Formula & Symmetry & System & Theory & Remark & Overall reaction energy per removed atom [eV] \\
\hline
Cu bulk & Fm-3m & etch reaction Cu(s) + 2 HCl(g) + NH3(g) → CuCl2(NH3)(g) + H2(g) & rev-vdW-DF2//r²SCAN+rVV10 & only r2SCAN+rVV10 has a lab check's verdict & 0.30 \\
F-terminated bixbyite In$_2$O$_3$(111) (3.4 F nm⁻²) & - & reaction In* + 3 F* + 3 HCOOH(g) → In vacancy + In(HCOO)3(g) + 3 HF(g) at a top In atom (originally bonded to 3 O and 3 F), 1.78 nm^2 surface supercell & HSE06-D3(BJ)//r²SCAN+rVV10 & r2SCAN+rVV10 missed its lab check on which materials etch & 4.79 \\
HfF$_4$(s) & C2/c & etch reaction HfF4(s) + 2 HNMe2(g) → HfF2(NMe2)2(g) + 2 HF(g) & r²SCAN+rVV10 & - & 4.98 \\
HfF$_4$(100) facet & - & reaction Hf* + 4 F* + 2 PEt3(g) → Hf vacancy + HfF4(PEt3)2(g) at a top Hf atom (originally bonded to 6 F), 1.52 nm^2 surface supercell & rev-vdW-DF2//r²SCAN+rVV10 & not checked against measurements & 1.03 \\
CoCl$_2$(s) & R-3m & etch reaction CoCl2(s) + 2 PEt3(g) → CoCl2(PEt3)2(g) & rev-vdW-DF2//r²SCAN+rVV10 & only r2SCAN+rVV10 has a lab check's verdict; another spin state is close in energy & -1.15 \\
α-AlF3(01-12) with one added AlF3 unit & - & reaction Al* + 3 F* + SiH4(g) → AlHF2(g) + SiH3F(g) at the added Al atom (originally bonded to 5 F), 1.92 nm² cell & HSE06-D3(BJ)//r²SCAN+rVV10 & r2SCAN+rVV10 missed its lab check on which materials etch & 3.64 \\
Cu$_2$O(111) at zero adsorbate coverage & - & reaction Cu* + Hhfac(g) → Cu vacancy holding 1 H + Cu(hfac)(g) at a top Cu atom (originally bonded to 1 O), 1.24 nm^2 surface supercell & HSE06-D3(BJ)//r²SCAN+rVV10 & r2SCAN+rVV10 missed its lab check on which materials etch; its electronic state is in doubt & 2.38 \\
chlorinated monoclinic HfO2(-111), with 9.2 Cl per nm² & - & reaction Hf* + 4 Cl* + N2H4(g) → Hf vacancy + HfCl4(N2H4)(g) at a top Hf atom (originally bonded to 4 O and 3 Cl), 1.31 nm² cell & RPBE//r²SCAN+rVV10 & not checked against measurements; includes the strain of a crowded layer; may include a rearrangement of the surface & -3.06 \\
amorphous Al$_2$O$_3$ with 7.2 F/nm² & - & reaction Al* + 3 F* + 3 Hhfac(g) → Al vacancy + Al(hfac)3(g) + 3 HF(g) at a top Al atom (originally bonded to 2 O and 2 F), 1.11 nm^2 surface supercell & r²SCAN+rVV10 & this method missed its lab check on which materials etch; one patch of a glass that a learned potential made; the surface is metastable, as it has a lower form & 1.77 \\
LaF$_3$(0001) facet & - & reaction La* + 3 F* + 3 SiH4(g) → La vacancy + LaH3(g) + 3 SiH3F(g) at a top La atom (originally bonded to 9 F), 1.33 nm^2 surface supercell & RPBE//r²SCAN+rVV10 & r2SCAN+rVV10 missed its lab check on which materials etch & 7.49 \\
MgCl$_2$(s) & R-3m & etch reaction MgCl2(s) + CH3CN(g) → MgCl2(CH3CN)(g) & HSE06-D3(BJ)//r²SCAN+rVV10 & only r2SCAN+rVV10 has a lab check's verdict & 1.68 \\
SnF$_4$(001) facet & - & reaction Sn* + 4 F* + CH4(g) → Sn vacancy + SnF3(CH3)(g) + HF(g) at a top Sn atom (originally bonded to 6 F), 1.65 nm^2 surface supercell & rev-vdW-DF2//r²SCAN+rVV10 & r2SCAN+rVV10 missed its lab check on which materials etch & 3.49 \\
amorphous AlOF & - & reaction Al* + 3 F* + SiI4(g) → Al vacancy + AlF2I(g) + SiFI3(g) at a top Al atom (originally bonded to 4 F and 2 O), after surface restructuring, in a cell of 1.39 nm² & r²SCAN+rVV10 & this method missed its lab check on which materials etch; one site of one small amorphous model & 5.33 \\
NiCl$_2$(s) & R-3m & etch reaction NiCl2(s) + 2 pyridine(g) → NiCl2(py)2(g) (py = pyridine) & rev-vdW-DF2//r²SCAN+rVV10 & only r2SCAN+rVV10 has a lab check's verdict; a structure isn't fully relaxed; another spin state is close in energy & -0.17 \\
F-terminated β-Ga$_2$O$_3$(010) (11.6 F/nm²) & - & reaction Ga* + 3 F* + 3 HBr(g) → Ga vacancy + GaBr3(g) + 3 HF(g) at a top Ga atom (originally bonded to 3 F and 2 O), 1.37 nm^2 surface supercell & ωB97M-V//r²SCAN+rVV10 & r2SCAN+rVV10 missed its lab check on which materials etch; the surface is metastable, as it has a lower form & 3.32 \\
β-phase ZrF$_4$(100) with a single added ZrF$_4$ unit & - & reaction Zr* + 4 F* + NH3(g) → ZrF4(NH3)(g) at the added Zr atom (originally bonded to 6 F), 1.54 nm^2 surface supercell & RPBE//r²SCAN+rVV10 & not checked against measurements & -0.89 \\